Calculated properties

Compound, Case, Theory, Remark, Ta–Cl distance of the forming or breaking bond in the activated complex [angstrom], Ta–Ru distance of the forming or breaking bond in the activated complex [angstrom], Cl–Ru distance of the forming or breaking bond in the activated complex [angstrom]
bare ruthenium(0001), "reaction TaCl5 → TaCl4* + Cl* at a full inhibitor layer of aniline (bound by aniline → C6H6N* + ½ H2; 1.9 per nm²), 1.57 nm² cell", r2SCAN+rVV10, "the inhibitors move aside, over an unknown barrier", 3.16, 2.86, 2.48